Computed values

At the DFT (r2SCAN) level, a neutral vacant calcium site (Va_Ca) (12-fold site) in Ca₄Ir (space group Pm3̄m, #221) (simulation box of 40 atoms) shows a density of states N(E) averaged over approximately EF ± 0.4 eV of 0.596 states/eV per atom.
At the hybrid DFT (HSE06) level, LaIrSb (space group P31m) shows a density of states N(E) averaged over approximately EF ± 0.4 eV of 0.432 states/eV per atom.